Nb_Zr in monoclinic ZrO2 in P21/c (charge -1, spin 1, about C1 symmetry, nucleus: O with 3 Zr at 2.13 to 2.24 Å and 1 Nb at 2.21 Å, 2.21 Å from the atom with the most spin) was studied in r2SCAN on HSE06 geometries, where its e²qQ/h for ¹⁷O equals -1.06 MHz and its local spin population from Voronoi analysis equals 0.057 electrons.